Simulation summary

initially bare anatase TiO2(101), after adsorbing 2.6 HBr per nm², reaction HBr(g) → HBr(surface, split or whole), 1.16 nm² cell | r2SCAN+rVV10 (remark: not checked against measurements) | mean energy of reaction for building up this coverage from zero -1.28 eV | average reaction energy from 1.7 per nm² to this coverage -1.32 eV
Cl-covered Al(110) at a coverage of 17.8 Cl atoms/nm², starting from the clean surface, reaction 1/2 Cl2(g) → Cl(surface), 0.90 nm² supercell | RPBE//r2SCAN+rVV10 (remark: r2SCAN+rVV10 missed its lab check; a rebuilt layer, which a real surface needn't reach) | mean energy of reaction for building up this coverage from zero -1.86 eV | average reaction energy from 13.3 per nm² to this coverage -1.49 eV
H-terminated Si0.5Ge0.5(100)-(2×1) (one H per dimer atom) after adsorption of 1.6 O atoms/nm², reaction 1/2 O2(g) → O(surface), 1.23 nm² supercell | rev-vdW-DF2//r2SCAN+rVV10 (remark: r2SCAN+rVV10 missed its lab check on metals; a rebuilt layer, which a real surface needn't reach; one random arrangement of the alloy) | mean energy of reaction for building up this coverage from zero -3.50 eV | average reaction energy from 0.8 per nm² to this coverage -3.54 eV
initially pristine α-quartz SiO2(0001) siloxane surface in which 4.9 oxygen atoms per nm² have each been exchanged for 2 F, reaction O(surface) + 2 HF(g) → 2 F(surface) + H2O(g), 1.44 nm² supercell | rev-vdW-DF2//r2SCAN+rVV10 (remark: not checked against measurements; a rebuilt layer, which a real surface needn't reach) | mean energy of reaction for building up this coverage from zero -1.56 eV | average reaction energy from 3.5 per nm² to this coverage -1.55 eV
S-covered Ni(100) at a coverage of 4.2 S atoms/nm², starting from the clean surface, reaction H2S(g) → S(surface) + H2(g), 0.96 nm² supercell | RPBE//r2SCAN+rVV10 (remark: r2SCAN+rVV10 missed its lab check; its electronic state is in doubt) | mean energy of reaction for building up this coverage from zero -2.20 eV
Si(100)-(2×1):H,OH (one OH and one H per dimer, every OH on the same side of the row) after substituting Cl for 0.8 OH per nm², reaction OH(surface) + HCl(g) → Cl(surface) + H2O(g), 1.18 nm² supercell | RPBE//r2SCAN+rVV10 (remark: r2SCAN+rVV10 missed its lab check on metals) | mean energy of reaction for building up this coverage from zero -0.19 eV
Ge(111), with one H on each top Ge atom, after replacing 7.2 H per nm² by I, reaction H(surface) + HI(g) → I(surface) + H2(g), 1.25 nm² cell | (RPA+rSE)@PBEsol//r2SCAN+rVV10 (remark: r2SCAN+rVV10 missed its lab check on metals) | mean energy of reaction for building up this coverage from zero -0.93 eV
initially bare Cu(111), after adsorbing 9.1 Cl per nm², reaction 1/2 Cl2(g) → Cl(surface), 0.66 nm² cell | RPBE//r2SCAN+rVV10 (remark: r2SCAN+rVV10 missed its lab check) | mean energy of reaction for building up this coverage from zero -1.05 eV | average reaction energy from 6.1 per nm² to this coverage -0.16 eV
F-substituted monolayer MoS2 with 2.9 S atoms per nm² replaced, reaction S(surface) + 1/2 F2(g) → F(surface) + 1/2 S2(g), 1.40 nm² supercell | RPBE//r2SCAN+rVV10 (remark: not checked against measurements) | mean energy of reaction for building up this coverage from zero -0.07 eV
initially bare amorphous HfO2 surface at an adsorbed HCl coverage of 7.5 nm⁻², reaction HCl(g) → HCl(surface, split or whole), 1.20 nm² supercell | r2SCAN+rVV10 (remark: not checked against measurements; a rebuilt layer, which a real surface needn't reach; one patch of a glass that a learned potential made) | mean energy of reaction for building up this coverage from zero -1.37 eV | average reaction energy from 5.0 per nm² to this coverage -0.65 eV
AlN(10-10), with one OH on each top Al and one H on each top N, after adsorbing 1.1 HCl per nm², reaction HCl(g) → HCl(surface, split or whole), 0.93 nm² cell | rev-vdW-DF2//r2SCAN+rVV10 (remark: not checked against measurements; the starting surface has a lower form) | mean energy of reaction for building up this coverage from zero -0.70 eV
initially bare Pt(110), after adsorbing 9.2 Cl per nm², reaction HCl(g) → Cl(surface) + 1/2 H2(g), 0.87 nm² cell | RPBE//r2SCAN+rVV10 (remark: r2SCAN+rVV10 missed its lab check; its electronic state is in doubt; r2SCAN+rVV10's magnetism here may be an artefact) | mean energy of reaction for building up this coverage from zero -0.16 eV
initially clean NiSi(010) (Pnma setting, b the shortest axis) after adsorption of 10.6 Cl/nm², reaction HCl(g) → Cl(surface) + 1/2 H2(g), 1.13 nm² supercell | RPBE//r2SCAN+rVV10 (remark: not checked against measurements; a rebuilt layer, which a real surface needn't reach; the starting surface has a lower form) | mean energy of reaction for building up this coverage from zero -0.50 eV
(-111) surface of monoclinic ZrO2, bare at first, after ligand exchange of 1.5 O per nm² at a ratio of 2 Br per O, reaction O(surface) + 2 HBr(g) → 2 Br(surface) + H2O(g), 1.33 nm² supercell | rev-vdW-DF2//r2SCAN+rVV10 (remark: not checked against measurements) | mean energy of reaction for building up this coverage from zero -2.06 eV | average reaction energy from 0.8 per nm² to this coverage -1.94 eV
(111)-oriented bixbyite Y2O3 with 4.6 oxygen atoms per nm² of its clean surface exchanged for chlorine at 2 Cl per O, reaction O(surface) + 2 HCl(g) → 2 Cl(surface) + H2O(g), 1.94 nm² supercell | r2SCAN+rVV10 (remark: not checked against measurements; a rebuilt layer, which a real surface needn't reach) | mean energy of reaction for building up this coverage from zero -2.77 eV | average reaction energy from 3.1 per nm² to this coverage -1.76 eV
O-covered Rh(100) at a coverage of 0.9 O atoms/nm², starting from the clean surface, reaction O(g) → O(surface), 1.15 nm² supercell | rev-vdW-DF2//r2SCAN+rVV10 (remark: r2SCAN+rVV10 missed its lab check) | mean energy of reaction for building up this coverage from zero -5.28 eV
initially bare wurtzite ZnO(10-10) after substituting 2 Br for each of 0.7 O per nm², reaction O(surface) + 2 HBr(g) → 2 Br(surface) + H2O(g), 1.34 nm² supercell | rev-vdW-DF2//r2SCAN+rVV10 (remark: not checked against measurements) | mean energy of reaction for building up this coverage from zero -2.50 eV
(010) surface of β-Ga2O3, hydroxylated with 5.8 terminal and 5.8 bridging OH groups per nm², following replacement of 0.7 of these groups per nm² with chlorine atoms, reaction OH(surface) + 1/2 Cl2(g) → Cl(surface) + 1/2 O2(g) + 1/2 H2(g), 1.37 nm² supercell | HSE06//r2SCAN+rVV10 (remark: not checked against measurements) | mean energy of reaction for building up this coverage from zero 1.03 eV
rearranged form of amorphous InGaZnO4 with OH, after adsorbing 3.4 HF per nm², reaction HF(g) → HF(surface, split or whole), 1.16 nm² cell | rev-vdW-DF2//r2SCAN+rVV10 (remark: not checked against measurements; a rebuilt layer, which a real surface needn't reach; one patch of a glass that a learned potential made) | mean energy of reaction for building up this coverage from zero -1.25 eV | average reaction energy from 1.7 per nm² to this coverage -1.12 eV
rearranged form of amorphous Al2O3 with OH, after adsorbing 5.4 HCl per nm², reaction HCl(g) → HCl(surface, split or whole), 1.11 nm² cell | rev-vdW-DF2//r2SCAN+rVV10 (remark: not checked against measurements; a rebuilt layer, which a real surface needn't reach; one patch of a glass that a learned potential made) | mean energy of reaction for building up this coverage from zero -0.92 eV | average reaction energy from 3.6 per nm² to this coverage -0.63 eV
N adsorbed on clean NiAl(110), coverage 13.0 nm⁻², reaction N(g) → N(surface), 0.92 nm² supercell | rev-vdW-DF2//r2SCAN+rVV10 (remark: r2SCAN+rVV10 missed its lab check; a rebuilt layer, which a real surface needn't reach) | mean energy of reaction for building up this coverage from zero -5.74 eV
(0001)-oriented 4H-SiC bearing a single OH on every first-layer Si, following ligand exchange of OH for Cl at an areal density of 1.0 × 10¹⁴ cm⁻², reaction OH(surface) + 1/2 Cl2(g) → Cl(surface) + 1/2 O2(g) + 1/2 H2(g), 0.98 nm² supercell | HSE06//r2SCAN+rVV10 (remark: r2SCAN+rVV10 missed its lab check on metals; on the hexagonally stacked one of this polytype's two terraces; the starting surface has a lower form) | mean energy of reaction for building up this coverage from zero 2.07 eV
H adsorbed on clean TiN(100), coverage 5.6 nm⁻², reaction H(g) → H(surface), 0.71 nm² supercell | RPBE//r2SCAN+rVV10 (remark: not checked against measurements; a rebuilt layer, which a real surface needn't reach) | mean energy of reaction for building up this coverage from zero -2.07 eV
Cl-covered W(110) at a coverage of 10.6 Cl atoms/nm², starting from the clean surface, reaction 1/2 Cl2(g) → Cl(surface), 0.85 nm² supercell | rev-vdW-DF2//r2SCAN+rVV10 (remark: r2SCAN+rVV10 missed its lab check) | mean energy of reaction for building up this coverage from zero -2.42 eV | average reaction energy from 7.1 per nm² to this coverage -1.89 eV
H-covered Ir(111) at a coverage of 3.9 H atoms/nm², starting from the clean surface, reaction 1/2 H2(g) → H(surface), 0.76 nm² supercell | RPBE//r2SCAN+rVV10 (remark: r2SCAN+rVV10 missed its lab check) | mean energy of reaction for building up this coverage from zero -0.39 eV | average reaction energy from 1.3 per nm² to this coverage -0.41 eV
InP(110) (initially clean) + 4.1 HCl(ads) per nm², reaction HCl(g) → HCl(surface, split or whole), 1.47 nm² supercell | rev-vdW-DF2//r2SCAN+rVV10 (remark: r2SCAN+rVV10 missed its lab check on metals) | mean energy of reaction for building up this coverage from zero -1.51 eV | average reaction energy from 2.0 per nm² to this coverage -1.56 eV
initially bare Au(100), after adsorbing 11.9 Br per nm², reaction Br(g) → Br(surface), 1.34 nm² cell | r2SCAN+rVV10 (remark: this method missed its lab check; a rebuilt layer, which a real surface needn't reach) | mean energy of reaction for building up this coverage from zero -2.08 eV
β-Si3N4(0001) with 6.0 NH2 and 6.0 NH per nm², after replacing 4.0 NH2 per nm² by Br, reaction NH2(surface) + HBr(g) → Br(surface) + NH3(g), 1.50 nm² cell | RPBE//r2SCAN+rVV10 (remark: not checked against measurements) | mean energy of reaction for building up this coverage from zero -0.33 eV | average reaction energy from 2.0 per nm² to this coverage -0.25 eV
initially bare diamond(100), with symmetric dimers (2×1), after adsorbing 15.8 H per nm², reaction 1/2 H2(g) → H(surface), 1.01 nm² cell | r2SCAN+rVV10 (remark: this method missed its lab check on metals; r2SCAN+rVV10's magnetism here may be an artefact) | mean energy of reaction for building up this coverage from zero -2.01 eV | average reaction energy from 11.9 per nm² to this coverage -1.94 eV
MgO(100), starting from the clean surface, with 5.7 O per nm² each exchanged for 2 Br, reaction O(surface) + Br2(g) → 2 Br(surface) + 1/2 O2(g), 1.41 nm² supercell | RPBE//r2SCAN+rVV10 (remark: not checked against measurements; a rebuilt layer, which a real surface needn't reach) | mean energy of reaction for building up this coverage from zero 1.01 eV
Cl-substituted rutile SnO2(110) (initially bare, 2.3 O/nm² replaced, 2 Cl per O), reaction O(surface) + Cl2(g) → 2 Cl(surface) + 1/2 O2(g), 1.29 nm² supercell | r2SCAN+rVV10 (remark: not checked against measurements; sensitive to the slab's thickness) | mean energy of reaction for building up this coverage from zero -1.72 eV
Cl-covered Ru(0001) at a coverage of 4.0 Cl atoms/nm², starting from the clean surface, reaction 1/2 Cl2(g) → Cl(surface), 0.76 nm² supercell | RPBE//r2SCAN+rVV10 (remark: r2SCAN+rVV10 missed its lab check) | mean energy of reaction for building up this coverage from zero -2.03 eV | average reaction energy from 1.3 per nm² to this coverage -2.02 eV